Crystal, Space group, Case, Functional, Remark, Result, experiment
1T-PtS2, P-3m1, -, rVV10, -, lattice constant a 3.625 Å; lattice constant c 5.035 Å; density 7.511 g/cm³; mean distance to the nearest neighbour 2.433 Å; mean distance from Pt to its 6 nearest neighbours 2.433 Å, "a = 3.537 Å (CdI2 type), density = 7.66 g/cm³ (hexagonal, powder)"
BaO3Ti, #20, "substitutional platinum impurity at the titanium site (site 1 of 2), 1 in 6", r²SCAN, -, substitution energy 8.31 eV, -
La3MoN6W2, #12, -, PET-OMAD-S (machine-learned potential), -, volume 14.3 Å³ per atom, -
CuIn2Sb2, #14, -, rev-vdW-DF2, -, calculated band gap 0.00 eV, -
Ag2In2STe3, C2, "Cl substituting for S, 1 in 4", HSE, -, calculated widest gap near the Fermi level 0.902 eV; calculated gap between filled and empty levels 0.000 eV, -
AuPdSn8, #13, -, rMS-RPBEl, doubtful: it includes the strain energy of another functional's geometry, energy of formation -0.21 eV per atom, -
LaNi2Si2, #129, -, rVV10, -, density of states within about 0.4 eV of the Fermi level 0.644 states/eV per atom, -
AgFSrTe(1 0 0) slab, #129, 4.3 Å film, HISS, -, electron affinity 2.76 eV, -
TiZr2TaSe8, C2/m, -, rVV10, -, density of states within about 0.4 eV of the Fermi level 0.406 states/eV per atom, -
As4Mg, #14, -, HSE, -, energy of formation -0.31 eV per atom, As4Mg (P41212): formation enthalpy = -126 kJ/mol (298 K)
ordered Sr0.5Ca0.5Se2, #125, -, SevenNet-l3i5 (machine-learned potential), -, energy of formation -1.32 eV per atom, -
Fe5Ni2Pt3, #123, -, GGA-PBEsol, -, largest spin moment on one atom 2.838 μB, -
CsHg2Se4Tl, #23, -, mTASK, -, onset of strong absorption (10 per μm) 2.733 eV; reflectance at 589 nm 18.57 %; refractive index at 589 nm 2.515; extinction coefficient at 589 nm 0.000; refractive index at 193 nm 1.234; extinction coefficient at 193 nm 0.898, -
CoFeNi, -, "(001) surface slab, about 11 Å thick (on the ordered crystal's own axes)", HISS, "doubtful: the cells may be in different spin or electronic states, so their differences needn't come from the stated change", density of states within about 0.2 eV of the Fermi level 0.172 states/eV per atom; spin polarisation near the Fermi level 1.87 %, -
MoTa4(10-11) slab, #166, 11.5 Å film, DFT-LDA, -, work function 3.91 eV, -
La2Ni3GaGe4, P-4m2, "neutral Ge interstitial, 30-atom cell", r²SCAN, -, density of states within about 0.4 eV of the Fermi level 0.370 states/eV per atom, -
scheelite-type BaO4W, -, "substitutional rubidium impurity at the barium site, 1 in 4", DFT-LDA, doubtful: it includes the strain energy of another functional's geometry, substitution energy 5.70 eV, -
La2CuAl3, P63/mmc, -, r²SCAN, -, density of states within about 0.4 eV of the Fermi level 0.509 states/eV per atom, -
Zr2Pt3Si4, P21/c, -, HSE, -, density of states within about 0.4 eV of the Fermi level 0.270 states/eV per atom, -
CaGa2SnO6, R-3, -, GGA-PBEsol, -, bulk modulus 114 GPa, -
Ba2AuCu, Pmc21, "Zn substituting for Au, 1 in 8", optB88-vdW, -, density of states within about 0.4 eV of the Fermi level 0.652 states/eV per atom, -
WRh2, Pnma, "(010) surface, 8.7 Å film", SOGGA, -, work function 5.06 eV, -
fluorite-type CoSi2, #225, "substitutional indium impurity at the cobalt site, 1 in 16", r2SCAN+rVV10, -, density of states within about 0.4 eV of the Fermi level 0.287 states/eV per atom, -
Ir4Zr3, #148, "substitutional palladium impurity at the iridium site (14-fold site), 1 in 16", PET-OMAD-S (machine-learned potential), -, substitution energy -0.47 eV, -